First-principles data

Task: estimate the ωB97M-V/SMD//B3LYP-D4 result for Si–N bond cleavage in Si(CH3)(NH2)2-NHSiH3 (SiCN cluster model) by HO2⁻ in aqueous solution with the anion's O–O bond left intact (plus 3 explicit H2O, etchant conc. 1 M, proceeding associatively) (remark: this method missed its lab check).
Answer: electronic energy change on forming the reactant complex from the isolated reactants -45.0 kJ mol⁻¹, electronic energy of transition state 1 (silicon–oxygen bond formation) referenced to the infinitely separated reactants -25.7 kJ mol⁻¹, electronic energy of formation of the first intermediate (adduct) from the isolated reactants -30.0 kJ mol⁻¹, second-step (H transfer) transition-state electronic energy relative to the reactants at infinite separation 3.0 kJ mol⁻¹, electronic energy of the adduct intermediate IM2 with respect to the separated reactants -8.6 kJ mol⁻¹ and relative electronic energy of TS3 (Si-N scission, separated reactants set to zero) -2.3 kJ mol⁻¹

Q: What does ωB97M-V/SMD//B3LYP-D4 give for Ge-Ge oxidation in Ge(GeH3)(SiH3)(OH)-GeH3 (SiGe model cluster) by H2O2(aq) (concerted oxidation with 3 additional explicit waters, etchant concentration 1 mol L⁻¹) (remark: this method missed its lab check)?
A: The electronic energy change on forming the reactant complex from the isolated reactants is -39.4 kJ mol⁻¹, the electronic energy of the transition state relative to the separated reactants (2 Ge-O bonds form, Ge-Ge breaks and O-O breaks) is 96.5 kJ/mol and the ΔEel(separated reactants → product complex) is -409.2 kJ mol⁻¹.

Q: What does ωB97M-V/SMD//B3LYP-D4 give for the aqueous cleavage of the Si-O bond of SiF-O at a corner of the cube Si8O12, whose other corners bear H (a cluster model of SiO2) by HF with H3O⁺ (3 further explicit waters, etchant at 1 mol/L, its parts already together, associative path) (remark: this method missed its lab check)?
A: The electronic energy change on forming the reactant complex from the isolated reactants is -24.8 kJ mol⁻¹, the ΔEel(separated reactants → TS1, Si–F formation + H transfer) is 7.8 kJ mol⁻¹, the ΔEel(separated reactants → intermediate adduct) is -13.1 kJ mol⁻¹, the ΔE(TS2, Si–O cleavage + H transfer) vs. separated reactants is -3.5 kJ mol⁻¹ and the ΔEel(separated reactants → product complex) is -38.6 kJ mol⁻¹.

Task: estimate the ωB97M-V/SMD//B3LYP-D4 result for the aqueous oxidation of the Ge-H bond of GeH3-H by peracetic acid with HF (extra explicit H2O: 3, etchant: 1 M and preassociated, oxidation: single-step) (remark: this method missed its lab check).
Answer: electronic energy change on forming the reactant complex from the isolated reactants -14.3 kJ mol⁻¹ and ΔEel(separated reactants → product complex) -421.8 kJ mol⁻¹